First-principles data

orthorhombic SrPtAs2O5 [Pnma] | r2SCAN+rVV10 | formation energy from the elements: -1.78 eV atom⁻¹